{"compound": "Ca-Pb compound CaPb", "space_group": "I4/mmm, #139", "system": "on the lattice of CaIn", "method": "r2SCAN+rVV10", "DOS near EF (about ±0.4 eV) [states/eV per atom]": 0.458}